First-principles data

Na$_{2}$TlPS$_{4}$ (I$\bar{4}$2m, no. 121)
functional: DFT-PBEsol
remark: without LO-TO splitting
highest-frequency Γ mode without LO–TO splitting: 524 cm-1

LaY4Ag (P4/mmm)
functional: DFT-PBEsol
remark: without LO-TO splitting
highest-frequency Γ mode without LO–TO splitting: 131 cm-1

CsClF$_{6}$ (R$\bar{3}$m, no. 166)
functional: PET-MAD-S 1.6 (machine-learned potential)
remark: without LO-TO splitting
highest-frequency Γ mode without LO–TO splitting: 607 cm-1

SrAuP (I41md)
functional: MACE-MPA-0 (machine-learned potential)
remark: without LO-TO splitting
highest-frequency Γ mode without LO–TO splitting: 260 cm-1

BaCuSnSb (Cmcm, no. 63)
functional: PET-MAD-S 1.6 (machine-learned potential)
remark: without LO-TO splitting
highest-frequency Γ mode without LO–TO splitting: 167 cm-1

Pt$_{3}$Pd$_{2}$Cu (P$\bar{3}$m1, no. 164)
functional: EAM (force field)
remark: without LO-TO splitting
highest-frequency Γ mode without LO–TO splitting: 231 cm-1

Sc$_{2}$Se$_{3}$ (P$\bar{3}$m1, no. 164)
functional: rev-vdW-DF2
remark: without LO-TO splitting
highest-frequency Γ mode without LO–TO splitting: 287 cm-1

KBiSeTe (R3m)
functional: DFT-PBEsol
remark: without LO-TO splitting
highest-frequency Γ mode without LO–TO splitting: 144 cm-1

Nb8Co (I4/mmm)
functional: DFT-r2SCAN
remark: without LO-TO splitting
highest-frequency Γ mode without LO–TO splitting: 227 cm-1

MgLa2Y (P4mm)
functional: DFT-PBEsol
remark: without LO-TO splitting
highest-frequency Γ mode without LO–TO splitting: 204 cm-1

LaPdGeP (P4/nmm, no. 129)
functional: DFT-PBEsol
remark: without LO-TO splitting
highest-frequency Γ mode without LO–TO splitting: 385 cm-1

Ti$_{2}$In (P6$_{3}$/mmc, no. 194)
functional: DFT-PBEsol
remark: without LO-TO splitting
highest-frequency Γ mode without LO–TO splitting: 275 cm-1

Cs2SiH6 (Fm-3m)
functional: PET-MAD-S 1.6 (machine-learned potential)
remark: without LO-TO splitting
highest-frequency Γ mode without LO–TO splitting: 1828 cm-1

RbLiRhF6 (P312)
functional: DFT-PBEsol
remark: without LO-TO splitting
highest-frequency Γ mode without LO–TO splitting: 596 cm-1

NiAuSn$_{3}$ (P2$_{1}$/c, no. 14)
functional: DFT-PBEsol
remark: without LO-TO splitting
highest-frequency Γ mode without LO–TO splitting: 236 cm-1

Co4Pt3Ni (Immm)
functional: MACE-MPA-0 (machine-learned potential)
remark: without LO-TO splitting
highest-frequency Γ mode without LO–TO splitting: 216 cm-1